Calculated properties

When hydrolytic Si–N scission mediated by aqueous H<sub>2</sub>SO<sub>4</sub> in a SiF<sub>3</sub>-N(SiH<sub>3</sub>)<sub>2</sub> cluster representing silicon nitride (reactants plus 3 explicit H2O, preformed etchant complex conc. 1 M, associative mechanism) is calculated with ωB97M-V/C-PCM//B3LYP-D4 (remark: this method missed its lab check), the G(INT3, adduct) − G(separated reactants) at 25 °C is 1.2 kJ mol⁻¹, the Gibbs energy of the fourth transition state relative to the separated reactants (Si-O breaks and 2 H transfers, 25 °C) is 39.4 kJ/mol, the ΔG<sub>IM4</sub> relative to the sum of the isolated reactants (adduct, T = 25 °C) is 15.7 kJ mol⁻¹, the G<sub>rel</sub> of the 5th TS (Si-N bond scission, T = 25 °C, referenced to separated reactants) is 17.9 kJ mol⁻¹ and the ΔG<sub>PC</sub> relative to isolated reactants (T = 25 °C) is -15.4 kJ mol⁻¹. When interstitial Li in β-Si3N4 [P63/m] (with the pure elements as reservoirs) is calculated with rev-vdW-DF2 with HSE06 band edges (remark: a lower state may be missing; not checked against measurements), the formation energy ΔE<sub>f</sub> with the Fermi level at the center of the bandgap is -0.11 eV and the stable charge state q at midgap E<sub>F</sub> is 1 e. We ran r²SCAN on an O atom (bonded to 1 In, 1 Ga and 1 Zn; 3.31 Å from the defect) at an O vacancy holding one H (charge -1; as H on metal; the missing O was bonded to 2 In, 1 Ga and 1 Zn; nearest metals In at 1.3 Å, In at 2.1 Å, Ga at 2.3 Å, Zn at 2.7 Å and Ga at 3.4 Å) in InGaZnO<sub>4</sub> (amorphous, quench rate = 3 K/ps) (remark: such values missed their lab check; a learned potential made the glass; metals trap two of the electrons, and in HSE06 such forms are almost never as stable as charge +1) and found that its electric quadrupole coupling constant C_Q of the O-17 nucleus is 4.26 MHz and its quadrupole asymmetry parameter η is 0.45. When an O atom (neighbours Zn at 2.01 Å (which has 4 O), In at 2.09 Å (3 O), In at 2.19 Å (5 O), In at 2.40 Å (6 O); 4.26 Å from the defect) at an O vacancy (charge +1; the missing O was bonded to 1 In and 3 Zn; nearest metals Zn at 1.9 Å, Zn at 2.4 Å, In at 2.4 Å, Zn at 2.5 Å and In at 3.3 Å) in amorphous indium zinc oxide with an atomic In:Zn ratio of 2:1 is calculated with LAK on r2SCAN geometries (remark: not checked against measurements; a learned potential made the glass; this form is never the stable one in HSE06), the ¹⁷O Fermi contact term is -37.2 MHz, the smallest-magnitude ¹⁷O A-tensor principal component is -26.0 MHz, the principal ¹⁷O hyperfine coupling constant of intermediate magnitude is -26.6 MHz and the ¹⁷O hyperfine coupling A<sub>zz</sub> (largest-magnitude principal value) is -58.8 MHz.